With r2SCAN, we obtain for HfAgB (Cmcm, #63) an absorption cross section per particle volume (C_abs/V) for a small sphere immersed in water, 400 to 700 nm of 15 μm²/μm³ and an absorption cross section per particle volume (C_abs/V) for a small sphere immersed in water, 700 to 1350 nm of 5.9 μm²/μm³. Calculations on ScCu₂Zn₂ (I4/mmm, #139) with r2SCAN yield an absorption cross section per particle volume (C_abs/V) for a small sphere immersed in water, 400 to 700 nm of 23 μm²/μm³ and an absorption cross section per particle volume (C_abs/V) for a small sphere immersed in water, 700 to 1350 nm of 2.8 μm²/μm³. Calculations on AcPtH₂ (R3̄m, #166) with r2SCAN yield an absorption cross section per particle volume (C_abs/V) for a small sphere immersed in water, 400 to 700 nm of 22 μm²/μm³ and an absorption cross section per particle volume (C_abs/V) for a small sphere immersed in water, 700 to 1350 nm of 15 μm²/μm³. Calculations on La5Pt2As (I4/mcm) with r2SCAN yield an absorption cross section per particle volume (C_abs/V) for a small sphere immersed in water, 400 to 700 nm of 23 μm²/μm³ and an absorption cross section per particle volume (C_abs/V) for a small sphere immersed in water, 700 to 1350 nm of 5.6 μm²/μm³. With r2SCAN, we obtain for SrRhAgGe (P4/nmm, #129) an absorption cross section per particle volume (C_abs/V) for a small sphere immersed in water, 400 to 700 nm of 24 μm²/μm³ and an absorption cross section per particle volume (C_abs/V) for a small sphere immersed in water, 700 to 1350 nm of 7.1 μm²/μm³. With r2SCAN, we obtain for MgAu₆Sb (P4/mmm, #123) an absorption cross section per particle volume (C_abs/V) for a small sphere immersed in water, 400 to 700 nm of 19 μm²/μm³ and an absorption cross section per particle volume (C_abs/V) for a small sphere immersed in water, 700 to 1350 nm of 3.0 μm²/μm³. With r2SCAN, we obtain for ScAu (Pm3̄m, #221) an absorption cross section per particle volume (C_abs/V) for a small sphere immersed in water, 400 to 700 nm of 26 μm²/μm³ and an absorption cross section per particle volume (C_abs/V) for a small sphere immersed in water, 700 to 1350 nm of 9.4 μm²/μm³. With r2SCAN, we obtain for ScIrPdIn (F4̄3m, #216) an absorption cross section per particle volume (C_abs/V) for a small sphere immersed in water, 400 to 700 nm of 20 μm²/μm³ and an absorption cross section per particle volume (C_abs/V) for a small sphere immersed in water, 700 to 1350 nm of 7.4 μm²/μm³. Calculations on Sc2CuGa9 (P4/mmm) with r2SCAN yield an absorption cross section per particle volume (C_abs/V) for a small sphere immersed in water, 400 to 700 nm of 7.9 μm²/μm³ and an absorption cross section per particle volume (C_abs/V) for a small sphere immersed in water, 700 to 1350 nm of 2.2 μm²/μm³. With r2SCAN, we obtain for ZrCoPdAl (F4̄3m, #216) an absorption cross section per particle volume (C_abs/V) for a small sphere immersed in water, 400 to 700 nm of 13 μm²/μm³ and an absorption cross section per particle volume (C_abs/V) for a small sphere immersed in water, 700 to 1350 nm of 6.0 μm²/μm³. With r2SCAN, we obtain for YMg₈Ag₄ (I4/mmm, #139) an absorption cross section per particle volume (C_abs/V) for a small sphere immersed in water, 400 to 700 nm of 20 μm²/μm³ and an absorption cross section per particle volume (C_abs/V) for a small sphere immersed in water, 700 to 1350 nm of 3.2 μm²/μm³. With r2SCAN, we obtain for Sr₂ZnReO₆ (I4/m, #87) an absorption cross section per particle volume (C_abs/V) for a small sphere immersed in water, 400 to 700 nm of 1.2 μm²/μm³ and an absorption cross section per particle volume (C_abs/V) for a small sphere immersed in water, 700 to 1350 nm of 0.20 μm²/μm³.